Formula & Case & Functional & Remark & Result \\
\hline
reaction cyclo[C(CH(CH3)2)CH(O)CHC(CH3)CHCH]* → cymene* + O* on Ru(0001) & cymene: p-cymene & harmonic transition-state theory on rev-vdW-DF2 & this method missed its lab check on barriers & log10 of the forward rate coefficient in s⁻¹ at 200 °C 6.9; log10 of the forward rate coefficient in s⁻¹ at 300 °C 8.1; log10 of the forward rate coefficient in s⁻¹ at 400 °C 8.9; log10 k$_b$ (s⁻¹ per site, unit coverages) at 300 °C -5.3 \\
bond-breaking step that turns adsorbed Al(CH$_3$)I into adsorbed Al(CH$_3$) plus iodine adatom on Al/Sc-terminated Al$_3$Sc(111) & - & harmonic transition-state theory on r2SCAN+rVV10//rev-vdW-DF2 & the same calculation in rev-vdW-DF2 missed its lab check on barriers & log10 of the forward rate coefficient in s⁻¹ at 200 °C 12.1; log10 of the forward rate coefficient in s⁻¹ at 300 °C 12.2; log10 of the forward rate coefficient in s⁻¹ at 400 °C 12.2; log10 k$_b$ (s⁻¹ per site, unit coverages) at 300 °C 10.1 \\
elementary step MoO$_2$(acac)* → MoO$_2$* + acac* over the Mo(321) slab & acac: acetylacetonate & harmonic transition-state theory on r2SCAN+rVV10//rev-vdW-DF2 & the same calculation in rev-vdW-DF2 missed its lab check on barriers; a lower path, on which other bonds change too, may exist; a much lower path may exist & log10 of the forward rate coefficient in s⁻¹ at 200 °C -8.6; log10 of the forward rate coefficient in s⁻¹ at 300 °C -4.5; log10 of the forward rate coefficient in s⁻¹ at 400 °C -1.6; log10 k$_b$ (s⁻¹ per site, unit coverages) at 300 °C -10.9 \\
elementary step CH$_2$CHCCH* + * → CHCHCCH* + H* on θ-CuAl$_2$(001) with Al termination & - & harmonic transition-state theory on optB88-vdW//rev-vdW-DF2 & the same calculation in rev-vdW-DF2 missed its lab check on barriers & log10 of the forward rate coefficient in s⁻¹ at 200 °C 4.5; log10 of the forward rate coefficient in s⁻¹ at 300 °C 6.0; log10 of the forward rate coefficient in s⁻¹ at 400 °C 7.0; log10 k$_b$ (s⁻¹ per site, unit coverages) at 300 °C 8.0; log₁₀ of the surface reaction probability per collision from the gas phase at 300 °C 0.0 \\